When MoCl5 adsorbed on a full inhibitor layer of ethanethiol (bound by EtSH + OH* → C2H5S* + H2O; 4.5 per nm²) on amorphous Al2O3 with 7.2 OH per nm² (1.11 nm² cell, gas at 10 Pa) is calculated with transition-state theory on HSE06-D3(BJ)//r2SCAN+rVV10 (remark: not checked against measurements; one patch of a glass that a learned potential made; the slab has a lower form; with estimated vibrations), the log10(equilibrium coverage) of the molecularly adsorbed species at 400 °C, as a fraction of sites and with reactions neglected is -6.3.
When the reaction HfI3* + F* → Hf vacancy + HfFI3(g) at a top Hf atom (originally bonded to 6 F) on HfF₄ (100) (surface unit cell of 1.52 nm²) is calculated with HSE06-D3(BJ)//r2SCAN+rVV10 (remark: not checked against measurements), the energy change on desorption of the etch product is 2.63 eV.
When the Al-C pair (Al on Ru's site and interstitial C) in Ru (space group P63/mmc) (96-site supercell, 2.07 Å apart, sharing 2 host neighbours, C beside 5 Ru) is calculated with r2SCAN, the d_min(C-Ru) is 1.97 angstrom.
We ran PBEsol on the C54 TiSi2(001) / CsCl-type IrAl(110) junction (stack reads bottom to top, 5-to-8 surface-cell matching with strain ≤ 1.2%, crystal-to-crystal rotation of close-packed rows 23°, lattice constants a < b < c) (remark: the same calculation in r2SCAN missed its lab check; an idealized interface) and found that its Wad (IrAl on TiSi₂) is 3.11 J/m^2.
We ran HSE06 on r2SCAN geometries on a Ga atom (bonded to 4 O; 3.36 Å from the defect) at interstitial H (charge -1; as H on metal; nearest metals Ga at 1.6 Å, Ga at 2.2 Å, Ga at 3.0 Å, Zn at 3.1 Å and Zn at 3.3 Å) in a-Ga-Zn-O (cation ratio Ga:Zn = 1:1) (remark: such values missed their lab check; a learned potential made the glass; usually not the lowest form at this charge) and found that its nuclear quadrupole coupling constant C_Q of ⁷¹Ga is 13.5 MHz.
We ran ωB97M-V/C-PCM//B3LYP-D4 with no outer waters and a literature proton hydration energy on H⁺ release from aqueous [Zr(OH)₃(H₂O)₃]⁺ to form dissolved [Zr(OH)₄(H₂O)₂] (remark: the same calculation in ωB97M-V/SMD missed its lab check) and found that its pK_a at 25 °C is 0.2.
When amorphous Si₃N₄ with one added Ru atom (in the 0 charge state, mean over the most stable site of each cell) is calculated with r2SCAN (remark: not checked against measurements; a learned potential made the glass; the guest binds to a flaw of the glass in some cells), the E_sol (ref. bulk Ru) is 2.21 eV and the dissolution energy with respect to a free Ru atom is -4.07 eV.
When an isolated Ga⁰–Ga⁰ atom pair (lowest electronic state found, relative to the separated-atom limit) is calculated with scalar-relativistic Hartree-Fock (remark: not checked against measurements), the E_int at R = 1.2 Å is 41.04 eV, the E_int at R = 1.3 Å is 26.82 eV, the E_int at R = 1.4 Å is 17.76 eV, the E_int at R = 1.5 Å is 11.79 eV, the E_int at R = 1.6 Å is 7.753 eV and the E_int at R = 1.8 Å is 3.093 eV.
When a Si atom (bonded to H and 3 C) of gaseous trimethylsilane (SiHMe3) (free molecule) is calculated with PBEsol ΔSCF on r2SCAN+rVV10 geometries, the silicon 2p3/2 ionisation energy referred to the vacuum level and calibrated against one measured line is 105.99 eV and the silicon 2p3/2 core-electron binding energy shift (ΔCEBE) from Si bonded to 4 H in gaseous SiH₄ is -1.11 eV.
We ran ωB97M-V//ωB97X-D3(BJ) on gaseous AlCl2(OH) (name: dichloro(hydroxo)aluminium) and found that its Cl 3p character of the vertically ionized orbital is 92 %, its O 2p character of the vertically ionized orbital is 7 % and its √⟨r²⟩ of the orbital emptied upon vertical ionization is 2.1 angstrom.
We ran PBEsol on polar orthorhombic (Pca21) ZrO2 with Gd on 6.25% of the cation sites and F on 3.12% of the anion sites (stress-free, one quasi-random Zr30Gd2O62F2 cell) and found that its average low-frequency dielectric constant at constant strain is 26.0, its static dielectric constant along the long a axis at fixed strain is 22.0, its static dielectric constant along b at fixed strain is 28.2 and its polar-axis (c) static dielectric constant, strain-clamped is 27.7.
We ran r2SCAN with half a core hole on an O atom (neighbours Zn at 1.85 Å (which has 4 O), In at 2.01 Å (5 O), In at 2.08 Å (5 O)) in amorphous InGaZnO4 (defect-free, quenched sample 4, 1 eV broadening, energy scale calibrated to ZnO's measured peak) (remark: such values missed their lab check; a learned potential made the glass) and found that its O K-edge XANES onset energy at σ = 0.25 Mb is 531.53 eV, its O K-edge XAS centroid (528–548 eV) is 538.96 eV, its photon energy of the 1st of 4 absorption maxima at the oxygen K edge is 534.7 eV, its O K-edge absorption peak energy (2nd of 4 peaks) is 537.4 eV, its O K-edge XANES peak position (peak 3 of 4) is 542.8 eV and its position of the 4th of 4 absorption peaks at the O K edge is 547.2 eV.
We ran LAK + Landauer transport on the asymmetric 46.8° grain boundary (1 -12 8)/(14 -3 2) (Σ19) in fcc Cu (remark: the same calculation in r2SCAN missed its lab check) and found that its resistance-area product is 0.127 fΩ m², its 1 − T̄ for electrons incident from the (1 1̄2 8) grain (T̄ = mean transmission probability) is 14.0 %, its 1 − T̄ for electrons incident from the (14 3̄ 2) grain (T̄ = mean transmission probability) is 11.3 % and its specific Landauer conductance (per unit area) is 0.9986 ×10¹⁵ S/m².
We ran LAK ΔSCF on r2SCAN geometries on a Ga atom (with a share of the trapped electrons; neighbours O at 1.93, 1.95 and 1.99 Å; nearest metal Zn at 2.51 Å; 1.77 Å from the defect) at an O vacancy holding one H (charge -1; as H on metal; the missing O was bonded to 1 In, 2 Ga and 1 Zn; nearest metals Zn at 1.5 Å, Ga at 1.8 Å, Ga at 2.1 Å, Zn at 2.6 Å and In at 3.6 Å) in non-crystalline In–Ga–Zn oxide with [In]:[Ga]:[Zn] = 2:3:1 (remark: not checked against measurements; a learned potential made the glass; metals trap two of the electrons, and in HSE06 such forms are almost never as stable as charge +1; without the cell's charged background, about 0.2 eV higher per unit of positive charge) and found that its Ga 2p core-level shift (CLS) from the mean Ga binding energy in the pristine film is -1.01 eV.
We ran PBEsol ΔSCF on r2SCAN+rVV10 geometries on a C atom (bonded to 3 H and S) of intact adsorbed MeSO3H on bare Mo(110) surface (at a coverage of 0.89/nm²) (remark: its lab check passed, but had no case like this; at best metastable, as a reacted form is lower; the hole is probably overscreened in this small cell; a charge-transfer final state, so the main line may lie higher) and found that its binding energy of the C 1s photoemission line (zero at the Fermi level, calibrated using one measured line) is 287.09 eV.
We ran DD-PBE0 on HSE06 geometries on the B–vacancy complex (B_Si–Vac_O) in disilicon dinitride oxide (space group Cmc2₁) (0 charge state, S = 1/2, symmetry close to C1) and found that its summed spin population Σρ(B) is 0.02 electrons, its summed spin population Σρ(N) is 0.27 electrons, its summed spin population Σρ(O) is 0.03 electrons and its summed spin population Σρ(Si) is 0.69 electrons.